DFT results

[r2SCAN] K2SiBr6 [I4/m] (remark: doubtful): directionally averaged hole effective mass (harmonic mean) = 1.302 mₑ
[rev-vdW-DF2] COS [R3m], at 1.5 GPa: directionally averaged hole effective mass (harmonic mean) = 3.010 mₑ
[rev-vdW-DF2] CO2-I, at 0.5 GPa (remark: doubtful): directionally averaged hole effective mass (harmonic mean) = 4.262 mₑ
[r2SCAN] GaTlO2 [Ima2]: directionally averaged hole effective mass (harmonic mean) = 1.376 mₑ
[rev-vdW-DF2] PtHf2S4Se2 [Cm]: directionally averaged hole effective mass (harmonic mean) = 0.460 mₑ
[MS-B86bl] SnMgP2O8 [C2/m] (remark: doubtful): directionally averaged hole effective mass (harmonic mean) = 2.049 mₑ
[HSE06] BiLaZn2O6 [R-3], +1.8% shear strain between [11-20] and [1-100] (remark: doubtful): directionally averaged hole effective mass (harmonic mean) = 1.545 mₑ
[PBEsol+D3] C38H22 [P21/c], at 2 GPa: directionally averaged hole effective mass (harmonic mean) = 2.459 mₑ
[r²SCAN+D3(BJ)] ZrTeFI [P1] (remark: doubtful): directionally averaged hole effective mass (harmonic mean) = 0.707 mₑ
[WC] tetragonal WO3 [P4/ncc], +1.5% uniaxial strain along [001] (remark: doubtful): directionally averaged hole effective mass (harmonic mean) = 1.754 mₑ
[rVV10] TiCl2 [Fmm2], +1% biaxial strain in the (010) plane: directionally averaged hole effective mass (harmonic mean) = 1.395 mₑ, strain energy per atom = 1.905 meV per atom, average in-plane stress (σxx + σyy)/2 (tensile > 0) = 1.519 GPa
[rVV10] C5H5ClIAs [P21/m] (remark: doubtful): directionally averaged hole effective mass (harmonic mean) = 2.585 mₑ
[rVV10] C4H10Cl2N10Zn [C2/c], +3.6% biaxial strain in the (001) plane, other dimensions held (remark: doubtful): directionally averaged hole effective mass (harmonic mean) = 8.809 mₑ
[LDA] C6H2B2Cl2O4 [P-1] (remark: doubtful): directionally averaged hole effective mass (harmonic mean) = 1.669 mₑ
[r2SCAN] Sn2Mg2P3As [C2]: directionally averaged hole effective mass (harmonic mean) = 0.289 mₑ, G_VRH = 28.33 GPa, Young's modulus (Voigt–Reuss–Hill average) = 73.46 GPa, Poisson's ratio (Voigt–Reuss–Hill average) = 0.297, longitudinal wave velocity of the polycrystalline aggregate = 5.164 km/s
[r²SCAN+rVV10] hexagonal SrNiO3 [P63/mmc], at 9 GPa: directionally averaged hole effective mass (harmonic mean) = 3.395 mₑ
[mTASK] Cs2Na3Br5 [C2/m] (remark: doubtful): directionally averaged hole effective mass (harmonic mean) = 3.669 mₑ
[AK13] cubic perovskite CaRbH3: directionally averaged hole effective mass (harmonic mean) = 2.284 mₑ
[SOGGA11] Al4Cd4CaSrN8 [P1] (remark: doubtful): directionally averaged hole effective mass (harmonic mean) = 1.810 mₑ
[PBEsol] TaGaO4 [P1] (remark: doubtful): directionally averaged hole effective mass (harmonic mean) = 8.756 mₑ
[r2SCAN] Mg2SiGeO6 [P1], -0.75% uniaxial strain along [001] (remark: doubtful): directionally averaged hole effective mass (harmonic mean) = 1.676 mₑ
[r2SCAN] MgAu2SiSe4 [I-42m] (remark: doubtful: the gap is so narrow that the bands may be inverted): directionally averaged hole effective mass (harmonic mean) = 0.125 mₑ
[PBEsol] BiS2 [C2/c] (remark: doubtful): directionally averaged hole effective mass (harmonic mean) = 0.264 mₑ
[rVV10] C6H3F3 [C2/c], at 1 GPa: directionally averaged hole effective mass (harmonic mean) = 3.624 mₑ
[AM05] LaBaNSe [Pca21] (remark: doubtful): directionally averaged hole effective mass (harmonic mean) = 1.556 mₑ
[GFN1-xTB (tight binding)] B5PAs4 [R3m]: directionally averaged hole effective mass (harmonic mean) = 0.206 mₑ
[r²SCAN+D3(BJ)] C6F4Br2 [P21/c], on the lattice of C6F4I2: directionally averaged hole effective mass (harmonic mean) = 2.905 mₑ
[OFR2] Ge2Bi2S2Te3 [R3m]: directionally averaged hole effective mass (harmonic mean) = 0.438 mₑ
[r²SCAN+D3(BJ)] C4H4TlI3N2 [P-1] (remark: doubtful): directionally averaged hole effective mass (harmonic mean) = 2.860 mₑ
[r2SCAN] ZnHg3Mg2S6 [P3m1]: directionally averaged hole effective mass (harmonic mean) = 0.388 mₑ
[r²SCAN+D3(BJ)] YbOCl [R-3m], -2% uniaxial strain along [11-20] (remark: 4f levels left out): directionally averaged hole effective mass (harmonic mean) = 1.863 mₑ, strain energy per atom = 3.117 meV per atom, longitudinal stress in uniaxial tension (+) or compression (−) = -2.692 GPa
[LDA] Hg3GeO4 [P1], +1.5% biaxial strain in the (100) plane (remark: doubtful): directionally averaged hole effective mass (harmonic mean) = 1.198 mₑ